DFT results

| Formula | Case | Method | Remark | Transition level above valence band of amorphous InGaZnO4 (0/-1) [eV] | Transition level above valence band of amorphous InGaZnO4 (0/-2) [eV] |
|---|---|---|---|---|---|
| oxygen vacancy with 2 neighboring O replaced by 2 N near the interface between amorphous SiO2 and amorphous InGaZnO4 (model 2) | 0.4 Å from interface 1 on the amorphous SiO2 side | HISS | one site in one model; one charge is only metastable; includes a wider rearrangement of the stack; the same calculation in HSE06 missed its lab check | 5.40 | 4.45 |